{"compound": "ScAlO₃ (scandium aluminate)", "space_group": "#221", "method": "DFT (PBEsol)", "formation enthalpy [eV/atom]": -2.99}
{"compound": "LaRhPdSbAs", "space_group": "#129", "method": "MACE-MPA-0 (machine-learned potential)", "formation enthalpy [eV/atom]": -0.98}
{"compound": "SnMgSeTe", "space_group": "P63mc", "method": "HSE06 hybrid DFT", "formation enthalpy [eV/atom]": -0.71}
{"compound": "ordered In₂Te₀.₅S₀.₅", "space_group": "#8", "system": "1/1 SL", "method": "DFT (PBEsol)", "formation enthalpy [eV/atom]": -0.21}
{"compound": "CaPbCu₄O₆", "space_group": "#25", "system": "1/1 SL", "method": "HSE06 hybrid DFT", "formation enthalpy [eV/atom]": -0.91}
{"compound": "Mg2SiAl2", "space_group": "P2/m", "method": "r2SCAN meta-GGA", "formation enthalpy [eV/atom]": 0.09}
{"compound": "KNaPo", "space_group": "P4/nmm", "method": "r2SCAN meta-GGA", "formation enthalpy [eV/atom]": -1.07}
{"compound": "RbCuC₂", "space_group": "#123", "method": "DFT (PBEsol)", "formation enthalpy [eV/atom]": 0.37}
{"compound": "WNbSe₄", "space_group": "#187", "method": "DFT-LDA", "remark": "doubtful: it includes the strain energy of another functional's geometry", "formation enthalpy [eV/atom]": -0.72}
{"compound": "NbS₂H", "system": "sheet", "method": "DFT-LDA", "remark": "doubtful: it includes the strain energy of another functional's geometry", "formation enthalpy [eV/atom]": -1.05}
{"compound": "Nb₂S₃", "space_group": "#11", "method": "r2SCAN meta-GGA", "formation enthalpy [eV/atom]": -1.29}
{"compound": "Al₂Ga₂Se₃STe₂", "space_group": "#8", "system": "1/1 SL", "method": "r2SCAN meta-GGA", "formation enthalpy [eV/atom]": -0.78}